DFT results

Compound; Space group; Method; Result
Ge1 I2 La2; P-3m1; G0W0 from r2SCAN (with r2SCAN's spin-orbit coupling added); "calculated minimum direct band gap (G0W0+SOC) 0.72 eV; calculated Eg,dir − Eg (G0W0+SOC) 0.17 eV"
Cu2 Ga1 In1 S4; I-4; r2SCAN; magnetic moment 0.00 μB/atom
Al3 P1 S3; Cm; optB86b-vdW; E_f -0.96 eV atom⁻¹
He2MgNiF6; R-3; r2SCAN+U; "theoretical density 3.21 g/cm3; energy relative to competing phases 57 meV atom⁻¹"